Simulation summary

ScIr<sub>7</sub> (Fm-3m, No. 225) by r²SCAN -> bulk elastic modulus 323 GPa